DFT results

DFT-HSE06 predicts that interstitial H near the interface of amorphous SiO2 on amorphous InGaZnO4 (model 2) (4.0 Å into the amorphous SiO2 from interface 2, bonded to 1 O at charge +1, bonded to 1 Si at charge -1) (remark: one site in one model; one charge is only metastable; its depth differs with its charge; this method missed its lab check) has an E(+1/0) − E<sub>V</sub>, with E<sub>V</sub> of amorphous InGaZnO<sub>4</sub> of 5.62 eV, an E<sub>C</sub> − E<sub>t</sub> (+1/0, a-InGaZnO<sub>4</sub>) of -3.00 eV, an E(+1/0) − E<sub>V</sub>, with E<sub>V</sub> of amorphous SiO<sub>2</sub> of 6.57 eV, an E<sub>C</sub> − E<sub>t</sub> (+1/0, a-SiO<sub>2</sub>) of 0.90 eV, an E(+1/-1) − E<sub>V</sub>, with E<sub>V</sub> of amorphous InGaZnO<sub>4</sub> of 4.08 eV and an E<sub>C</sub> − E<sub>t</sub> (+1/-1, a-InGaZnO<sub>4</sub>) of -1.46 eV.
HISS predicts that V_O + S near the interface of a-Al<sub>2</sub>O<sub>3</sub> on a-InGaZnO<sub>4</sub> (d<sub>int</sub> = 1.5 Å (in a-InGaZnO<sub>4</sub>, from interface #1)) (remark: one site in one model; a metastable level in HSE06; the glass itself may hold the carrier; the same calculation in HSE06 missed its lab check) has an E(+2/+1) − E<sub>V</sub>, with E<sub>V</sub> of amorphous InGaZnO<sub>4</sub> of 3.29 eV.